First-principles data

Calculations on the removal of one surface atom as SiI2(g) on Si(111)(2×2) + 5.2 I/nm², adsorbed on the bare adatom–rest-atom surface (1.53 nm² cell) with rev-vdW-DF2//r2SCAN+rVV10 (remark: not checked against measurements; a rebuilt layer, which a real surface needn't reach; an upper bound) yield a ΔE_rem (minimum over sites found, any ligands supplied by the surface) of 3.60 eV.

With HSE06//r2SCAN+rVV10, we obtain for the removal of one surface atom as CCl2(g) on Cl/diamond(100), coverage 19.8 Cl nm⁻², adsorbed on the clean 2×1 reconstruction with symmetric dimers (1.01 nm² cell) (remark: not checked against measurements; a rebuilt layer, which a real surface needn't reach; an upper bound; r2SCAN+rVV10's magnetism here may be an artefact) a ΔE_rem (minimum over sites found, any ligands supplied by the surface) of 3.95 eV.

With rev-vdW-DF2//r2SCAN+rVV10, we obtain for the removal of one surface atom as NH3(g) on slab of GaN(0001) passivated with NH2 on ¾ of its uppermost Ga atoms and NH3 on the remaining ¼, at an added HF coverage of 3.8 per nm² (1.05 nm² cell) (remark: not checked against measurements; an upper bound; the polar slab has an unscreened field) a ΔE_rem (minimum over sites found, any ligands supplied by the surface) of 0.26 eV.

Calculations on the removal of one surface atom as SrF2(g) on TiO2-terminated tetragonal SrTiO3(001), initially clean, with 14.9 HF nm⁻² adsorbed (1.21 nm² cell) with rev-vdW-DF2//r2SCAN+rVV10 (remark: not checked against measurements; a rebuilt layer, which a real surface needn't reach; an upper bound) yield a ΔE_rem (minimum over sites found, any ligands supplied by the surface) of 4.48 eV.

Calculations on the removal of one surface atom as InCl3(g) on initially bare InP(110), after adsorbing 5.4 Cl per nm² (1.47 nm² cell) with RPBE//r2SCAN+rVV10 (remark: not checked against measurements; a rebuilt layer, which a real surface needn't reach; an upper bound) yield a ΔE_rem (minimum over sites found, any ligands supplied by the surface) of 2.40 eV.

Calculations on the removal of one surface atom as CCl4(g) on initially bare 4H-SiC(11-20) after adsorption of 11.2 HCl per nm² (1.07 nm² cell) with rev-vdW-DF2//r2SCAN+rVV10 (remark: not checked against measurements; a rebuilt layer, which a real surface needn't reach; an upper bound) yield a ΔE_rem (minimum over sites found, any ligands supplied by the surface) of 8.00 eV.

With RPBE//r2SCAN+rVV10, we obtain for the removal of one surface atom as Au(g) on Cl-adsorbed Au(100) (θ = 0.7 Cl/nm², initially adsorbate-free surface) (1.34 nm² cell) (remark: not checked against measurements; an upper bound) a ΔE_rem (minimum over sites found, any ligands supplied by the surface) of 2.81 eV.

With r2SCAN+rVV10, we obtain for the removal of one surface atom as NH3(g) on slab of AlN(0001) passivated with OH on ¾ of its uppermost Al atoms and H2O on the remaining ¼, at an added HF coverage of 8.0 per nm² (1.00 nm² cell) (remark: not checked against measurements; a rebuilt layer, which a real surface needn't reach; an upper bound; the polar slab has an unscreened field; the starting surface has a lower form) a ΔE_rem (minimum over sites found, any ligands supplied by the surface) of 2.29 eV.

Calculations on the removal of one surface atom as ZrF4(g) on initially bare ZrN(100), after replacing 7.2 N per nm² by 3 F each (0.84 nm² cell) with rev-vdW-DF2//r2SCAN+rVV10 (remark: not checked against measurements; a rebuilt layer, which a real surface needn't reach; an upper bound) yield a ΔE_rem (minimum over sites found, any ligands supplied by the surface) of 2.07 eV.

Calculations on the removal of one surface atom as RuI(g) on I-adsorbed Ru(0001) (θ = 7.9 I/nm², initially adsorbate-free surface) (0.76 nm² cell) with r2SCAN+rVV10 (remark: not checked against measurements; an upper bound) yield a ΔE_rem (minimum over sites found, any ligands supplied by the surface) of 6.09 eV.

Calculations on the removal of one surface atom as Mo(g) on clean Mo(211) (0.97 nm² cell) with r2SCAN+rVV10 (remark: not checked against measurements; an upper bound; its electronic state is in doubt; r2SCAN+rVV10's magnetism here may be an artefact) yield a ΔE_rem (minimum over sites found, any ligands supplied by the surface) of 7.00 eV.

With HSE06//r2SCAN+rVV10, we obtain for the removal of one surface atom as GeO(g) on 0.8 O per nm² adsorbed on fully H-capped Ge(111) (one H on every topmost Ge) (1.25 nm² cell) (remark: not checked against measurements; an upper bound) a ΔE_rem (minimum over sites found, any ligands supplied by the surface) of 4.22 eV.

With rev-vdW-DF2//r2SCAN+rVV10, we obtain for the removal of one surface atom as NbO2(g) on O-substituted NbN(100) (7.7 N per nm² replaced, starting from the bare surface) (0.78 nm² cell) (remark: not checked against measurements; a rebuilt layer, which a real surface needn't reach; an upper bound) a ΔE_rem (minimum over sites found, any ligands supplied by the surface) of 7.06 eV.

With RPBE//r2SCAN+rVV10, we obtain for the removal of one surface atom as NF3(g) on initially bare cubic TaN(100), after adsorbing 20.8 F per nm² (0.77 nm² cell) (remark: not checked against measurements; a rebuilt layer, which a real surface needn't reach; an upper bound; r2SCAN+rVV10's magnetism here may be an artefact; the slab may be too thin; the starting surface has a lower form) a ΔE_rem (minimum over sites found, any ligands supplied by the surface) of 13.10 eV.

Calculations on the removal of one surface atom as Ta(g) on Cl-adsorbed Ta(110) (θ = 4.3 Cl/nm², initially adsorbate-free surface) (0.92 nm² cell) with RPBE//r2SCAN+rVV10 (remark: not checked against measurements; an upper bound) yield a ΔE_rem (minimum over sites found, any ligands supplied by the surface) of 8.38 eV.

Calculations on the removal of one surface atom as SiCl4(g) on initially adsorbate-free p(2×2) buckled-dimer Si0.5Ge0.5(100), bearing 9.8 adsorbed Cl atoms per nm² (1.23 nm² cell) with r2SCAN+rVV10 (remark: not checked against measurements; a rebuilt layer, which a real surface needn't reach; an upper bound; one random arrangement of the alloy) yield a ΔE_rem (minimum over sites found, any ligands supplied by the surface) of 1.33 eV.